DFT results

| Formula | Case | Functional | Remark | Result |
|---|---|---|---|---|
| O-doped wurtzite Al0.75Sc0.25N with O on 6.25% of anion sites and charge-compensating vacancies on 2.08% of cation sites | (0001) film, in-plane biaxial strain +2%, a single quasi-random Al35Sc12N45O3 configuration, best (lowest) unconstrained path found for reversing P in 48 f.u. | DFT (LDA) | not checked against measurements | polarization reversal barrier 55.8 meV per formula unit |
| AlH(CH3)Cl surface species on a Ni2Al3(10-11) slab with aluminum termination | - | RPBE//rev-vdW-DF2 | the same calculation in rev-vdW-DF2 missed its lab check | surface binding energy of the adsorbate, E_b (negative if bound) -1.73 eV; formation energy relative to Al(s), CH4(g), HCl(g) and H2(g) -1.72 eV |
| OH on the (0001) face of α-quartz SiO2 with 9.7 F per nm² | molecular adsorbate, areal density 0.70 nm⁻² | RPBE-D3//r2SCAN+rVV10 | not checked against measurements | adsorption energy, negative when adsorption is favourable -0.15 eV |
| amorphous Ta2O5 | one Ne atom, at one cell's bottleneck, in a ring of 5 Ta and 5 O atoms, centred 1.5 Å from the nearest atom of the undisturbed glass, closest contact Ne to O 2.29 Å | transition-state theory on r2SCAN+rVV10 | not checked against measurements; a learned potential made the glass; the top is approximate, as no saddle converged; uncertain by an order of magnitude or more; a real film may be far more permeable | cell-specific log10 permeability (mol/(m s Pa), dilute gas, T = 25 °C) -34.1; cell-specific log10 permeability (mol/(m s Pa), dilute gas, T = 200 °C) -26.7; cell-specific log10 permeability (mol/(m s Pa), dilute gas, T = 400 °C) -22.9 |